Calculated properties

* Si0.5Ge0.5(100)-(2×1), with one H on each dimer atom, N atom (in C4H13N2Si; bonded to 2 C and Si; one of 2 alike) of the adsorbed product of the step Si-H* + SiH(NMe2)3 → Si-SiH(NMe2)2* + HNMe2, coverage 0.82 per nm²: PBEsol ΔSCF on r2SCAN+rVV10 geometries (remark: not checked against measurements; one random arrangement of the alloy; the product may have lower forms) N 1s core-level shift (CLS) referenced to N with 2 C and one Si as bonded neighbors in the free tris(dimethylamino)silane (3DMAS) molecule -0.92 eV
* reaction Ru(CH2CHCHCH2)(PhEt)* → Ru(PhEt)* + CH2CHCHCH2* on Ru(0001) precovered with 3.8 NH per nm², 1.59 nm² cell, PhEt: ethylbenzene: RPBE//rev-vdW-DF2 (remark: the barrier may be far too high, as the path may not begin at the reactant's lowest pose; DFT didn't follow the whole path) transition-state energy relative to the gas-phase reactant 1.53 eV, change in transition-state energy from the clean surface, with both energies relative to the gas 1.07 eV
* amorphous In-Ga-Zn oxide (In:Ga:Zn = 5:1:6), O atom (bonded to 1 In and 3 Zn; 3.45 Å from the defect) at an O vacancy holding one H (charge -1; as H on metal; the missing O was bonded to 2 In and 1 Ga; nearest metals Ga at 1.6 Å, In at 1.7 Å, In at 2.4 Å, Zn at 3.3 Å and Zn at 3.7 Å): HSE06 on r2SCAN geometries (remark: such values missed their lab check; a learned potential made the glass; it may ionize in a larger cell; metals trap two of the electrons, and in HSE06 such forms are almost never as stable as charge +1) ¹⁷O quadrupolar coupling constant C_Q -3.28 MHz
* formation of RuH(SiH<sub>3</sub>)(tmm)(CO)<sub>2</sub> from Ru(tmm)(CO)<sub>2</sub> and SiH<sub>4</sub> via gas-phase oxidative addition, tmm: trimethylenemethane: CCSD(T)//ωB97X-D3(BJ) (remark: the same calculation in ωB97M-V missed its lab check on transition metals' reaction enthalpies; a species has a lower, rearranged form; the bond is only partly broken in the product) molar reaction enthalpy Δ<sub>r</sub>H at T = 298 K -117.6 kJ/mol
* product complex for the gas-phase abstraction reaction MoF<sub>5</sub> + SiCl<sub>3</sub> → MoF<sub>4</sub> + SiCl<sub>3</sub>F, triplet spin state: ωB97X-D3(BJ) Mo–F separation for the bond that undergoes scission in the reaction 2.35 Å, Mo-F Mayer bond order (bond broken by the reaction) 0.14, distance between the Si and F atoms that become bonded in the reaction 1.62 Å, Si-F Mayer bond order (bond formed by the reaction) 0.95
* amorphous In-Ga oxide (In:Ga = 1:1), O atom (neighbours Ga at 2.01 Å (which has 5 O), In at 2.12 Å (5 O), In at 2.16 Å (5 O), In at 2.32 Å (5 O); 2.4 Å from the defect) at an O vacancy (charge +2; the missing O was bonded to 1 In and 2 Ga; nearest metals Ga at 1.9 Å, Ga at 2.1 Å, In at 2.4 Å, In at 3.4 Å and In at 3.6 Å), 1 eV broadening, energy scale calibrated to ZnO's measured peak: LAK with a full core hole on r2SCAN geometries (remark: such values missed their lab check; a learned potential made the glass) O K-edge absorption onset at a cross section of 0.25 Mb 531.97 eV, absorption-weighted mean photon energy ⟨E⟩ at the O K edge from 528 to 548 eV 538.29 eV, photon energy of the 1st of 3 absorption maxima at the oxygen K edge 533.4 eV, E<sub>peak</sub> (O K-edge XAS, 2nd of 3 peaks) 537.9 eV, E<sub>peak</sub> (O K-edge absorption, peak 3 of 3) 545.2 eV
* o-phase Hf<sub>0.5</sub>Zr<sub>0.5</sub>O<sub>2</sub>(100) on an amorphous SiO<sub>2</sub> layer, Hf atom (bonded to 6 O at 1.92 to 2.62 Å; 2.4 Å from the defect's centre; 1.3 Å into the orthorhombic Hf0.5Zr0.5O2 from the interface) at an O vacancy (charge -2; 3.0 Å into the orthorhombic Hf0.5Zr0.5O2 from the interface) in a stack: PBEsol ΔSCF on HSE06 geometries (remark: atoms' shifts narrowly missed their lab check; one small model of the interface; the alloy is an ordered stand-in; the frozen core made Hf's shifts 21% too large in test molecules) Hf 4f XPS shift relative to the mean line of pristine orthorhombic Hf<sub>0.5</sub>Zr<sub>0.5</sub>O<sub>2</sub> -1.35 eV, initial-state (ground-state) contribution to the Hf 4f CLS vs. the mean line in pristine orthorhombic Hf<sub>0.5</sub>Zr<sub>0.5</sub>O<sub>2</sub> -1.11 eV, total minus initial-state Hf 4f binding-energy shift, both referenced to the average inside orthorhombic Hf<sub>0.5</sub>Zr<sub>0.5</sub>O<sub>2</sub> without the defect -0.24 eV
* Re [P6<sub>3</sub>/mmc], pure shear stress on the (0001) plane in the [2-1-10] direction: r2SCAN (remark: in r2SCAN the structure is unstable, or nearly so, even before it's strained) Cauchy shear stress at 1.4% shear strain 2.31 GPa, Cauchy shear stress at 3.5% shear strain 5.72 GPa, Cauchy shear stress at 7% shear strain 11.2 GPa, Cauchy shear stress at 10.5% shear strain 15.8 GPa, Cauchy shear stress at 12.2% shear strain 16.9 GPa, Cauchy shear stress at 13% shear strain 17.0 GPa